Computed values

gas-phase reaction FeCpMe(CO)2 → FeCpMe(CO) + CO | PBE0-D3(BJ) | Fe-C distance to the leaving ligand in the reactant 1.739 Å | total Wiberg-Mayer bond order to the leaving ligand 0.96 | relaxed force constant of the bond that breaks 341 N/m | Bader charge on the leaving ligand in the reactant -0.17 e | electronic dissociation energy to unrelaxed fragments 185 kJ/mol
gas-phase reaction Fe(C5Me5)2 → Fe(C5Me5) + C5Me5 | PBE0-D3(BJ) | Fe-C distance to the leaving ligand in the reactant 2.040 Å | total Wiberg-Mayer bond order to the leaving ligand 1.55 | Bader charge on the leaving ligand in the reactant -0.38 e | electronic dissociation energy to unrelaxed fragments 502 kJ/mol